Computed values

When Mg2SiO4 [Cmc21] (-1.2% biaxial strain in the (001) plane) is calculated with r2SCAN, the static relative permittivity is 13.2. In experiments on unstrained Mg2SiO4 (forsterite, Pnma), the static permittivity is 6.2 (298 K).
When IrPt2Al2 [P-3m1] (external pressure of 5 GPa) is calculated with HSE06, the softest optical mode frequency at q = 0 (negative if unstable) is 131.7 1/cm.
We ran HSE06+D3 on Zn3Ga3Te2SeI3 [P31m] (remark: without LO-TO splitting) and found that its ω_max(Γ) is 285 1/cm.
When Sn3Ge2S10 [P-3m1] (under biaxial strain of -2.4% in the (0001) plane) is calculated with r2SCAN, the computed bandgap is 0.85 eV.